DFT results

Tl3AlGa2Se4Te2 (space group Cm) was studied in HSE06+D3(BJ) (remark: doubtful: it includes the strain energy of another functional's geometry), where its energy of mixing from Tl3Ga3Se4Te2 and Tl3Al3Se4Te2 in the Cm structure equals 2.751 meV/atom.